Task: estimate the HSE06 result for osmium on the hafnium site in monoclinic HfO₂ in P2₁/c (N↑ − N↓ equivalent to 1 μB at q = -3 and 0 μB at q = -4, higher-lying local minimum at q = -3) (remark: one charge is never the lowest (negative U); the host also self-traps holes; such energies were too low in their lab check).
Answer: vertical emission energy for recombination of a valence band hole with the defect in charge state -4 3.37 eV and vertical absorption energy for exciting a valence band electron to the defect at charge -3 5.25 eV

Q: What does LAK on r2SCAN geometries give for an O atom (bonded to 3 Ga at 1.85 to 2.02 Å) in amorphous InGaZnO4 of low density (5.53 g/cm³) (defect-free, quenched sample 8) (remark: such values missed their lab check; a learned potential made the glass)?
A: The ¹⁷O QCC (C_Q) is 5.01 MHz.

Task: estimate the TASK result for YIr2Si2 in I4/mmm (remark: not checked against measurements).
Answer: ballistic conductance per unit area across the (001) plane 0.528 ×10¹⁵ S/m², ballistic conductance per unit area across the (100) plane 0.385 ×10¹⁵ S/m², ballistic conductance per unit area across the (110) plane 0.366 ×10¹⁵ S/m², ballistic conductance per unit area across the (101) plane 0.409 ×10¹⁵ S/m², ballistic conductance per unit area across the (111) plane 0.390 ×10¹⁵ S/m² and average Sharvin conductance per unit area over all plane orientations 0.435 ×10¹⁵ S/m²

Task: estimate the B2GP-PLYP-D3(BJ)//ωB97X-D3(BJ) result for the gas-phase dissociative ionization e⁻ + Rh(EtCp)(C2H4) → Rh(C2H4) + EtCp⁺ + 2 e⁻ (remark: not checked against measurements; a ground state's spin is unsure).
Answer: minimum energy thermochemically required for the reaction at 0 K 11.39 eV

Q: What does rev-vdW-DF2//r2SCAN+rVV10 give for the reaction O-H* + O-GaEt2* → (O)2GaEt* + C2H6 (later ligand exchange; following O-H* + GaEt3 → O-GaEt2* + C2H6; the grafted Ga is bonded to one O and one OH of the surface) on hydroxylated α-Al2O3(0001), with 15.3 bridging OH per nm² (1.37 nm² cell) (remark: r2SCAN+rVV10 missed its lab check on barriers)?
A: The forward activation energy is 1.00 eV and the Ea,rev (from adsorbed products) is 1.61 eV.

Q: What does ωB97M-V/SMD//B3LYP-D4 give for the first transition state in the aqueous oxidation of the Si-Si bond of SiH(OH)-SiH2 in the ring SiH(OH)(SiH2)4 (a cluster model of amorphous silicon) by HO2⁻ (3 further explicit waters, etchant at 1 mol/L, multistep oxidation; at this point: Si-O forms)?
A: The Wiberg index of the scissile Si–Si bond to the leaving group is 0.92, the IAO charge on the central Si atom is 0.77 e, the IAO partial charge of the leaving silicon atom is 0.16 e and the Wiberg index for the partially formed Si-O bond is 0.20.

Q: What does B2GP-PLYP-D3(BJ)//ωB97X-D3(BJ) give for the gas-phase dipolar dissociation e⁻ + CH₃CF₂ → CF₂⁻ + CH₃⁺ + e⁻ (parent molecule: 1,1-difluoroethyl radical) (remark: not checked against measurements)?
A: The minimum energy thermochemically required for the reaction at 0 K is 12.13 eV.

Task: estimate the scalar-relativistic LDA result for the isolated neutral Ba–Pb diatomic system (zero of energy at infinitely separated atoms, lowest electronic state obtained) (remark: not checked against measurements).
Answer: two-body interaction energy at 0.4 Å separation 9501.4 eV, two-body interaction energy at 0.45 Å separation 6687.3 eV, two-body interaction energy at 0.5 Å separation 4862.4 eV, two-body interaction energy at 0.6 Å separation 2693.9 eV, two-body interaction energy at 0.7 Å separation 1566.5 eV and two-body interaction energy at 0.8 Å separation 960.7 eV

Q: What does optB88-vdW//rev-vdW-DF2 give for the surface reaction CH₃O_ads → HCHO_ads + H_ads on single-crystal Mo(110) (remark: not checked against measurements)?
A: The ΔE_rxn (species adsorbed separately) is -0.11 eV.

Q: What does r2SCAN+SOC + Boltzmann transport with a constant relaxation time give for ZrCuGeAs in P4/nmm (r2SCAN-optimized geometry) (remark: the same calculation in r2SCAN missed its lab check on Hall coefficients for a constant mean free path; a component's sign depends on the scattering that is assumed; so anisotropic that a polycrystal's value can lie far from the mean)?
A: The low-field ordinary Hall constant at 295 K for a field applied along the a direction (positive if hole-like) is -10.6 ×10⁻¹⁰ m³/C, the ordinary Hall resistivity per unit field ρH/B at 295 K for weak B along c (negative for electron-like conduction) is 4.45 ×10⁻¹⁰ m³/C and the ordinary RH at 295 K (low-field limit, directional average, negative if electron-like) is -5.56 ×10⁻¹⁰ m³/C.

Q: What does PBE0-D3(BJ) give for the gas-phase reaction MoOCl2 → MoCl2 + O (remark: not checked against measurements)?
A: The reaction enthalpy at 298 K is 626.5 kJ/mol and the molar reaction entropy at 298 K, 1 bar is 138 J/(mol K).

Q: What does PBEsol on rescaled r2SCAN geometries give for an excess oxygen atom in a-W₂N (single cell, highest saddle point on the lowest-barrier percolation path, W neighbors at 1.96, 2.03 and 2.05 Å, no ZPE correction) (remark: not checked against measurements; a cell of the glass isn't fully settled; one hop may have a higher saddle; for H in metallic glasses such barriers are mostly above the measured ones; a learned potential made the glass)?
A: The energy barrier to permeation per permeating atom measured from gas-phase O₂ (S = 1) is -0.99 eV and the activation barrier for diffusion is 2.03 eV.

Q: What does r2SCAN-D4/SMD//B3LYP-D4 give for the aqueous cleavage of the Si-Si bond of Si(OH)2F-SiH3 (a cluster model of silicon) by water (3 further explicit waters, in pure water, associative path) (remark: this method missed its lab check)?
A: The overall free-energy barrier ΔG‡ (25 °C, largest climb from the reactants or any earlier minimum) is 76.4 kJ/mol and the log10 of the pseudo-first-order Eyring rate constant per bond in s⁻¹ at 25 °C in pure water is -0.6.

Q: What does transition-state theory with Eckart tunneling on ωB97M-V//ωB97X-D3(BJ) give for Pt(CH₂CHCH₂)₂ + Si₂H₆ → Pt(CH₂CHCH₂)₂(SiH₃)₂ (gas phase, oxidative addition) (remark: this method missed its lab check on rates; may be far slower at low pressure)?
A: The log10 k_HPL at 100 °C (k in cm³/molecule/s) is -21.0, the log10 k_HPL at 200 °C (k in cm³/molecule/s) is -19.7, the log10 k_HPL at 300 °C (k in cm³/molecule/s) is -18.8 and the log10 k_HPL at 400 °C (k in cm³/molecule/s) is -18.1.

Task: estimate the r2SCAN+rVV10 result for wurtzite Al0.67Sc0.33N with P on 8.33% of the anion sites (stress-free, one quasi-random Al32Sc16P4N44 cell, uniform polarization reversal through the layered hexagonal structure).
Answer: transition-state cell volume normalised by the number of cation sites 23.14 Å³, c/a ratio at the transition state 1.274 and theoretical energy band gap (at the transition state) 1.27 eV

Q: What does r2SCAN give for H_i defect in amorphous In-Zn oxide, cation ratio In:Zn = 5:1 (charge -1, H coordinated by 2 In (1.74 Å, 1.83 Å), nearest-neighbour O of H at 2.52 Å) (remark: a learned potential made the glass; this method's wavenumbers just missed their lab check)?
A: The highest H vibrational frequency in the harmonic approximation is 2060 cm⁻¹ and the Bader charge of H is -0.43 e.

Task: estimate the r2SCAN result for an O atom (bonded to 3 In; 3.00 Å from the defect) at an O vacancy (charge +2; the missing O was bonded to 3 In; nearest metals In at 2.3 Å, In at 2.6 Å, In at 2.6 Å, Zn at 2.9 Å and In at 2.9 Å) in a-InGaZnO (In:Ga:Zn = 5:1:3) (remark: such values missed their lab check; a learned potential made the glass).
Answer: ¹⁷O QCC (C_Q) 3.56 MHz and electric field gradient asymmetry parameter 0.70

Q: What does PBEsol on HSE06 geometries give for interstitial N in HfZrO4 in Pc (polar orthorhombic phase, Hf and Zr in alternate (001) planes, charge -2, spin 1/2, about C1 symmetry, nucleus: Zr with 1 N at 2.11 Å and 7 O at 2.14 to 2.61 Å, 2.11 Å from the atom with the most spin) (remark: this charge is never the stable one)?
A: The ⁹¹Zr quadrupole coupling constant CQ is 40.0 MHz and the spin density integrated over the atom's Voronoi cell is -0.001 electrons.

Task: estimate the r2SCAN result for an excess fluorine atom in a-Ti₃₅Al₁₅N₅₀ (mean over cells, at the highest saddle of the easiest endless path) (remark: a learned potential made the glass).
Answer: distance from F to the nearest host atom 1.91 Å and coordination number of F 4

Q: What does transition-state theory on optB88-vdW//r2SCAN+rVV10 give for MoCl5 adsorbed on a full inhibitor layer of butanal (bound by butanal → C4H7O* + ½ H2; 3.8 per nm²) on bare Ru(0001) (1.57 nm² cell) (remark: not checked against measurements; it binds more strongly between the inhibitors; the adsorbed precursor is ionized, so this holds only at about one per cell; with estimated vibrations)?
A: The Arrhenius Ea for molecular desorption at 400 °C is 1.22 eV, the common logarithm of k_des in s⁻¹ for the molecularly adsorbed species leaving intact at 250 °C is 5.1, the common logarithm of k_des in s⁻¹ for the molecularly adsorbed species leaving intact at 400 °C is 7.7 and the common logarithm of k_des in s⁻¹ for the molecularly adsorbed species leaving intact at 550 °C is 9.4.

Task: estimate the DD-PBE0 result for N-doped amorphous Ga-Zn-O (one N_O, Ga:Zn = 2:1) (at an O site with original Ga–O bond lengths of 1.89, 1.93 and 1.96 Å) (remark: a learned potential made the glass; not checked against measurements, and a related check on crystals missed; one site in one model; includes a lasting rearrangement of the glass).
Answer: (+/-) charge transition level below the CBM 2.07 eV and (+/-) charge transition level above the VBM 2.01 eV

Task: estimate the PBEsol result for Y- and Ta-codoped o-HfO₂ (Pca2₁), Y at 12.5% and Ta at 12.5% of the cation sublattice (zero stress, single Hf₂₄Y₄Ta₄O₆₄ SQS cell, homogeneous polarization switching with polar and spacer layers interchanged) (remark: not checked against measurements; another path to the same state is lower).
Answer: barrier height for polarization switching 69.9 meV per formula unit

Q: What does PBE0-D4//rev-vdW-DF2 give for the direct conversion of solid Sn₂F₄ into Sn₂F₄ vapor (molecules joined by long bonds, space group C2/c, 4 formula units per primitive cell) (remark: the same calculation in rev-vdW-DF2 missed its lab check on differences between like compounds)?
A: The static energy of sublimation ΔE_sub, phonons and molecular vibrations excluded is 188.9 kJ/mol, the enthalpy of sublimation at 298 K is 185.6 kJ/mol and the D4 London dispersion contribution to the sublimation energy (no vibrations) is 79.1 kJ/mol.

Q: What does r2SCAN-D4/SMD//B3LYP-D4 with no outer waters give for the aqueous ligand exchange [Cr(H₂O)₆]³⁺ + C₃H₂O₄²⁻ → [Cr(C₃H₂O₄)(H₂O)₄]⁺ + 2 H₂O (ligand, in any protonation state: malonate) (remark: the same calculation in ωB97M-V/SMD missed its lab check; the method's mean absolute error on like measurements is 8.8 log units)?
A: The log₁₀ K_bind (25 °C) is 28.9.

Task: estimate the ωB97X-D3(BJ) result for gaseous AuCl(PH3)⁺ (doublet, cation of: chloro(phosphine)gold).
Answer: Hirshfeld partial charge on gold 0.33 e, Hirshfeld partial charge on chlorine 0.21 e, total Hirshfeld charge q of the PH3 moiety 0.46 e, Hirshfeld ρs(Au) 0.17, Hirshfeld ρs(Cl) 0.81 and integrated Hirshfeld spin density on the phosphine ligand 0.01

Q: What does r2SCAN-D4//ωB97X-D3(BJ) give for the gas-phase reaction CH3CH2OH + Si(NH2)4 → NH3 + Si(NH2)3(OCH2CH3) (second reactant: a molecular model of an amino group; surface modeled: silicon nitride) (remark: not checked against measurements)?
A: The enthalpy of reaction at 298 K is -49.3 kJ/mol.

Q: What does r2SCAN with semicore states give for a Zn atom (bonded to 4 O at 1.97 to 2.06 Å) in a-InGaZnO (In:Ga:Zn = 10:1:1) (quenched structure 2, no defects) (remark: such values missed their lab check; a learned potential made the glass)?
A: The ⁶⁷Zn quadrupole coupling constant (C_Q) is -5.7 MHz.

Task: estimate the transition-state theory on ωB97M(2)//PBE0-D3(BJ) with Lindemann falloff result for the gas-phase reaction Al(C2H5)2(hfac) → AlH(C2H5)(hfac) + C2H4 (hfac: hexafluoroacetylacetonate) (remark: the same calculation in ωB97M-V missed its lab check on main-group rates).
Answer: log10 of the first-order rate constant in s⁻¹ at 300 °C under 100 Pa of N₂ -7.3

Q: What does LDA give for wurtzite AlN with Ca on 8.33% of the cation sites and Hf on 8.33% of the cation sites (stress-free, one quasi-random Al40Ca4Hf4N48 cell)?
A: The static relative permittivity εr normal to c at constant strain is 9.08 and the static dielectric constant parallel to c at constant strain, ε∥^S is 11.46.

Task: estimate the PBE0-D3(BJ) on r2SCAN+rVV10 geometries result for one Ar atom in amorphous TiO₂ network (bottleneck of one cell, d(center–nearest atom) = 1.37 Å in the unperturbed host, guest–host d_min = 2.49 Å for Ar···O) (remark: not checked against measurements; a learned potential made the glass; bonds of the glass change; what the saddle joins is unconfirmed; the barrier is only a lower bound for its path; a lower path may be missing; the top is approximate, as no saddle converged).
Answer: bottleneck energy of the easiest permeation path through the glass, relative to the permeant in vacuum 4.08 eV and energy barrier for diffusion along the easiest path through the glass (highest point minus lowest-energy site) 2.80 eV

Q: What does HSE06 on r2SCAN geometries give for Cu interstitial in hydrogenated amorphous silicon carbonitride (a-SiCN:H, 39 at.% H) (total charge +1, sample mean over the set of cells) (remark: not checked against measurements; the glass is a bond-switching model)?
A: The barrier for 10 Å migration out of its deepest site is 1.34 eV.

Q: What does HSE06 on r2SCAN+rVV10 geometries give for Lu/Ta co-doped tetragonal Hf₀.₅Zr₀.₅O₂ (P42/nmc) with 6.25% Lu and 6.25% Ta on the cation sites (zero external stress, random alloy modelled by one Hf₁₄Zr₁₄Lu₂Ta₂O₆₄ SQS) (remark: not checked against measurements)?
A: The theoretical energy band gap (counting any defect levels) is 5.48 eV.